ordered Cd₀.₈₇₅Mg₀.₁₂₅Se (#156); PBEsol; theoretical bandgap: 0.64 eV
CdI2-type platinum diselenide, (0001) in-plane biaxial strain of +2%, no out-of-plane cell relaxation; vdW-DF-cx; theoretical bandgap: 0.00 eV; vs experimental value: PtSe2 (1T, P-3m1): band gap 0.62 eV (film, bilayer, scanning tunneling spectroscopy)
Na2GeO3 (Cmc21), +2.25% biaxial strain in the (001) plane, other dimensions held; PBEsol; theoretical bandgap: 2.92 eV
RuZrPb₂O₆ (#25); r2SCAN; theoretical bandgap: 0.00 eV
indium monosulfide (#187), in the InSe lattice; PBE+D3(BJ); theoretical bandgap: 0.39 eV; vs experimental value: unstrained InS (orthorhombic, Pnnm): band gap 1.9 eV
InSbSTe₂, atomically thin sheet; HSEsol; theoretical bandgap: 0.59 eV
NaZn2 (P6/mmm), at 4 GPa; PBEsol; theoretical bandgap: 0.00 eV
ordered WS₀.₅Se₁.₅ (#156), +1.5% uniaxial deformation along [11̄00], cell otherwise fixed; HSE06; theoretical bandgap: 1.29 eV